| formula | symmetry | theory | lattice constant a [Å] | lattice constant c [Å] | density [g/cm³] | mean distance to the nearest neighbour [Å] |
|---|---|---|---|---|---|---|
| GeSi9 | I-4, #82 | DFT (r2SCAN) | 8.633 | 5.460 | 2.656 | 2.359 |